Q: What does r2SCAN+rVV10 give for an isolated slab of 5 cation layers cleaved from bulk rutile TiO2 (P42/mnm) along the (001) plane (bare) (remark: the same calculation in HSE06 missed its lab check; the k-mesh can miss a band edge)?
A: The ionisation energy from the bulk band edge (mean of both faces) is 5.66 eV.

Q: What does HSE06 on r2SCAN+rVV10 geometries give for a free-standing (110) slab of tetragonal (P42/nmc) HfO2 with 6 cation layers (indexed on a 3.6 × 3.6 × 5.2 Å cell, with 1 × (O replaced by 2 F) on each face per 26 Å² cell) (remark: not checked against measurements; it may have no barrier to the lower form; only metastable; the k-mesh can miss a band edge)?
A: The ionization energy (IE) on the side with the higher vacuum energy is 9.07 eV, the E_vac − E_VBM at the surface with the lower E_vac is 8.93 eV, the electron affinity Eea of the termination with the higher vacuum energy is 3.33 eV, the electron affinity relative to the lower of the film's two vacuum levels is 3.19 eV and the calculated band gap (counting any surface states) is 5.74 eV.

Q: What does HSE06 on r2SCAN+rVV10 geometries give for a free-standing (001) slab of tetragonal (P42/nmc) ZrO2 with 6 cation layers (indexed on a 3.6 × 3.6 × 5.2 Å cell, with 1 HF taken up on each face per 26 Å² cell) (remark: not checked against measurements; the film left that phase as it relaxed, and what it became depends on the search; sensitive to the arrangement of H; the k-mesh can miss a band edge)?
A: The IP (average of both sides) is 8.75 eV, the χ (mean of both faces) is 3.15 eV and the calculated band gap (counting any surface states) is 5.60 eV.

Q: What does r2SCAN+rVV10 give for a free-standing (-101) slab of monoclinic (P21/c) Hf0.5Zr0.5O2 with 8 cation layers (Hf and Zr in alternate planes, with 1 × (3 O replaced by 2 N) on each face per 35 Å² cell) (remark: not checked against measurements; the k-mesh can miss a band edge)?
A: The IP (average of both sides) is 6.40 eV, the χ (mean of both faces) is 2.52 eV and the calculated band gap (counting any surface states) is 3.87 eV.

Task: estimate the one-shot HSE06 on r2SCAN+rVV10 orbitals and geometries result for a free-standing (100) film of 8 cation layers cut from rock salt (Fm-3m) MgO (2×2 cell, with 2 HCl taken up on each face per 35 Å² cell) (remark: not checked against measurements; sensitive to the arrangement of H; the k-mesh can miss a band edge).
Answer: ionization energy (IE) on the side with the higher vacuum energy 9.36 eV, E_vac − E_VBM at the surface with the lower E_vac 7.72 eV, electron affinity Eea of the termination with the higher vacuum energy 4.24 eV, electron affinity relative to the lower of the film's two vacuum levels 2.60 eV and calculated band gap (counting any surface states) 5.12 eV